Crystal	Symmetry	Case	Method	Remark	Result
cubic V-W-Sn compound V6WSn	Pm-3, #200	-	HSE06	-	calculated bandgap 0.00 eV
Ca2BiBr	R-3m	+1% uniaxial strain along [0001]	PBEsol	-	strain energy per atom 0.238 meV/atom; uniaxial normal stress (compression negative) 0.244 GPa
hexagonal LiSrP (lithium strontium phosphide)	P-6m2, #187	-	CHGNet 0.3.0 (machine-learned potential)	-	volume 22.9 A^3/atom
AuCu6Si	P-6m2	-	r²SCAN	-	volume 12.4 A^3/atom
MgCdSi2As4	I-4	+2.4% uniaxial strain along [110], other dimensions held	PBEsol	doubtful	static dielectric constant κ 14.6
rhombohedral Mo2AuC (molybdenum gold carbide)	R-3m, #166	lattice parameters set to Nb2AuC values	PBEsol	-	average DOS within approximately ±0.2 eV of the Fermi level 0.700 states/eV per atom; average Fermi velocity 3.803 10⁵ m/s; ħω_p (directional average) 4.602 eV; ħω_p,ab 4.549 eV; c-axis Drude plasma frequency 4.706 eV; ρ × λ (directional average) 10.01 10⁻¹⁶ Ω m²
tetragonal Zr2CuAs4 (zirconium copper arsenide)	P-4m2, #115	(001)-plane biaxial strain: +0.75%	HSE06	-	calculated bandgap 0.00 eV
rhombohedral Ti-W-Al compound Ti2WAl3	R-3m, #166	-	HSE06	-	formation energy -0.28 eV atom⁻¹